a-InGaZnO4 (low density, 4.75 g/cc), in the absence of defects / DFT-r2SCAN (remark: such values missed their lab check; a learned potential made the glass) / ¹⁷O ⟨abs(C_Q)⟩ (mean over 8 quenched cells) 4.28 MHz / lowest per-sample mean magnitude of the ¹⁷O nuclear quadrupole coupling constant C_Q across 8 quenched samples 3.96 MHz / ¹⁷O NMR quadrupolar coupling C_Q (mean absolute value, maximum over 8 melt-quench models) 4.45 MHz / scatter (1σ) of the mean size of the quadrupole coupling C_Q of ¹⁷O (over 8 quenched samples) 0.15 MHz / mean size of the quadrupole coupling C_Q of ⁶⁷Zn (mean over 8 quenched samples) 27.8 MHz / mean size of the quadrupole coupling C_Q of ⁶⁷Zn (lowest of 8 quenched samples) 24.1 MHz